Calculated properties

Q: What does B3LYP-D4/C-PCM give for the oxidative attack of H<sub>2</sub>O<sub>2</sub> on the Si–Ge bond of the SiH(GeH<sub>3</sub>)(SiH<sub>3</sub>)–GeH<sub>3</sub> cluster model of SiGe in water (microsolvated by 3 additional H2O, c(etchant) = 1 mol/L, oxidation in multiple steps) (remark: this method missed its lab check; ωB97M-V's barriers for Ge and SiGe are far above those from measured etch rates)?
A: The ΔG(lower → upper point) at T = 25 °C using the barrier-determining pair from ωB97M-V is 136.0 kJ mol⁻¹.

Q: What does rev-vdW-DF2//r2SCAN+rVV10 give for the etch step *RhBr2 + *Br → RhBr3(g) (the Rh is an adatom, and takes Br from the terrace) on Rh(111) with a terrace Br density of 4.0 per nm² (surface unit cell of 0.99 nm²) (remark: not checked against measurements; its electronic state is in doubt; r2SCAN+rVV10's magnetism here may be an artefact)?
A: The ΔE<sub>r</sub> to the lowest-energy adsorbed product found is -0.19 eV.